Calculated properties

With DFT (r2SCAN), we obtain for a neutral Al-site vacancy (VAl) in Al$_2$Pd (Fm$\bar{3}$m) (Al-rich conditions) an energy of formation with atoms fixed at their unrelaxed positions of 2.19 eV and a ΔM$_{net}$ of 0.0 μB.
Calculations on the (10-10) surface of Y6MnGe2S14 (P3) (ending in S over S and Y, from the bulk band edges) with DFT (r2SCAN) yield a CBM depth below vacuum of 3.77 eV.